First-principles data

SevenNet-l3i5 (machine-learned potential) predicts that SrAl2TiO6 (R32) has a lowest optical phonon frequency at Γ (imaginary shown as negative) of -316.2 cm^-1.
DFT-PBEsol predicts that GeBi2S4 (I-4m2) has a lowest optical phonon frequency at Γ (imaginary shown as negative) of -125.8 cm^-1.
PET-OMat-S (machine-learned potential) predicts that DyAuPd4 (F-43m) has a lowest optical phonon frequency at Γ (imaginary shown as negative) of 18.10 cm^-1.
MACE-MPA-0 (machine-learned potential) gives Sn3CGe2 (P-4m2) a lowest optical phonon frequency at Γ (imaginary shown as negative) of 39.47 cm^-1.